Simulation summary

Crystal & System & Functional & Remark & Initial-state O 1s core-level binding energy shift relative to the O average in the defect-free film [eV] & O 1s binding energy shift in the initial-state approximation, relative to the same atom without the defect [eV] \\
\hline
low-density a-InGaZnO$_4$ model with ρ = 5.53 g·cm⁻³ & O atom (bonded to 2 In and 1 Ga; 3.96 Å from the defect) at an O vacancy (charge 0; the missing O was bonded to 2 In and 2 Zn; nearest metals In at 1.6 Å, In at 1.9 Å, Zn at 2.4 Å, Zn at 3.1 Å and Ga at 3.6 Å) & r2SCAN meta-GGA & not checked against measurements; a learned potential made the glass; with the core hole its sign may differ & 0.13 & -0.12 \\